First-principles data

Formula	System	Theory	Remark	Average bond length for the stretching mode [Å]	Longitudinal Cartesian force constant between the bonded atoms [eV/Å²]	Assigned motion's contribution to the vibrational band [%]
hydroxylated α-cristobalite SiO₂(101) (single silanols, 4.9 OH/nm²)	band of the Si-O stretch of OH bonded to Si (mixed with the bend of OH bonded to Si; motion of the slab's own bonds; 7 modes per cell) at the reacting site after the step O-MoOCl3* + NH3 → O-MoOCl2(NH2)* + HCl (earlier: MoOCl4 binds at O-H and loses Cl as HCl), simulation cell of 1.6 nm²	r²SCAN+rVV10	the product may have lower forms	1.630	26.0	62